Crystal, System, Functional, Remark, Initial-state Zn 1s binding energy relative to the average for zinc in the defect-free film [eV], Initial-state ΔBE(Zn 1s) vs. the same atom without the defect [eV]
amorphous InGaZnO4, "Zn atom (bonded to 4 O; 3.74 Å from the defect) at an O vacancy holding two H (charge +2; as one H on metal and a hydroxyl; the missing O was bonded to 2 Ga and 1 Zn; nearest metals Ga at 2.0 Å, Zn at 2.1 Å, Ga at 2.5 Å, Ga at 3.1 Å and In at 3.4 Å)", r²SCAN, "not checked against measurements; a learned potential made the glass; without the cell's charged background, about 0.2 eV higher per unit of positive charge; with the core hole its sign may differ", 0.28, 0.10